crystal	system	functional	result
monoclinic ZrO2, space group P21/c, doped with ytterbium (6.25% of cation sites) and containing 1.56% compensating oxygen vacancies	0 GPa, Zr30Yb2O63 quasirandom supercell, single configuration	r2SCAN+rVV10	effective coordination number around Yb 6.3; d_mean(Yb), bond length 2.216 Å; effective coordination number around Zr 6.6; d_mean(Zr), bond length 2.141 Å; effective coordination number around O 3.4; d_mean(O), bond length 2.145 Å
tetragonal P42/nmc Hf0.5Zr0.5O2 with Yb substituting 12.5% of the cation sites and charge-compensating vacancies on 3.12% of the O sites	0 GPa, Hf14Zr14Yb4O62 quasirandom supercell, single configuration	r2SCAN+rVV10	effective coordination number around Yb 7.7; d_mean(Yb), bond length 2.297 Å; effective coordination number around Hf 6.9; d_mean(Hf), bond length 2.145 Å; effective coordination number around Zr 6.8; d_mean(Zr), bond length 2.155 Å